Within DFT-LDA, rhombohedral cesium hafnium tin chloride Cs$_4$HfSnCl$_{12}$ (R-3m, No. 166) is found to have a cell volume per atom of 27.4 A^3/atom.